First-principles data

Compound, Symmetry, Method, Remark, Result
C₁₄H₁₀N₄S₄, C2/m, r2SCAN+D3(BJ), -, DOS within ~0.4 eV of E_F 0.169 states/eV per atom
Ba3Mg6Pt3Ag2Au, Fmm2, PBEsol, "doubtful: the average over energy may be far from the value at the Fermi level itself, and can even change the other way", DOS within ~0.4 eV of E_F 0.434 states/eV per atom
Ti₆PdSn, P3, r2SCAN, -, DOS within ~0.4 eV of E_F 1.083 states/eV per atom; total-energy difference E − E(ordered Pm-3) -21.27 meV/atom
AgAu₃O₄, P1, PBEsol, -, DOS within ~0.4 eV of E_F 0.258 states/eV per atom; energy measured from that of the P-1 ordering with an unlike-pair fraction of 46% 3.031 meV/atom